1. Cl6 Fr1 Sb1 in C2/c: r2SCAN+rVV10 principal EFG component Vzz at the Fr site -4.05 ×10²¹ V/m², asymmetry parameter η of the Fr EFG tensor 0.17, principal EFG component Vzz at the Sb site -1.37 ×10²¹ V/m², asymmetry parameter η of the Sb EFG tensor 0.50, absolute value of eQV_zz/h at the antimony nucleus 18.0 MHz, highest Sb NQR frequency 5.17 MHz
2. Ca1 Ge1 Rh2 Si1 in I4mm: r²SCAN principal EFG component Vzz at the Ca site -2.00 ×10²¹ V/m², asymmetry parameter η of the Ca EFG tensor 0.00, absolute value of eQV_zz/h at the calcium nucleus 1.98 MHz, highest Ca NQR frequency 0.423 MHz, principal EFG component Vzz at the Rh site 0.60 ×10²¹ V/m², asymmetry parameter η of the Rh EFG tensor 0.66
3. Ag3GaAl3 in P63/m: r²SCAN principal EFG component Vzz at the Al site 0.84 ×10²¹ V/m², asymmetry parameter η of the Al EFG tensor 0.31, absolute value of eQV_zz/h at the aluminum nucleus 2.97 MHz, highest Al NQR frequency 0.875 MHz
4. zirconium ruthenium germanide Zr4Ru7Ge6 in Im-3m: r²SCAN principal EFG component Vzz at the Zr site 14.8 ×10²¹ V/m², asymmetry parameter η of the Zr EFG tensor 0.00, absolute value of eQV_zz/h at the zirconium nucleus 63.1 MHz, highest Zr NQR frequency 18.9 MHz, principal EFG component Vzz at the Ge site -1.40 ×10²¹ V/m², asymmetry parameter η of the Ge EFG tensor 0.00